Simulation summary

With r2SCAN+D3(BJ)-ATM, we obtain for Br substituting for O in HfGeO4 (I41/a) (1 in 16) a net spin moment of the cell of 1 μB and a largest spin moment on one atom of 0.193 μB. Calculations on a neutral Ga antisite on the Al site (Ga_Al) (site 2 of 2) in GaAl3As4 (I-42m, no. 121) (calculated in a cell of 32 atoms) with AM05 (remark: doubtful) yield a computed widest gap near the Fermi level of 1.242 eV. When undoped Ga0.25Al0.75As (alloy, F-43m) is measured, the band gap is 2.0 eV (300 K, indirect, Schottky barrier photoresponse).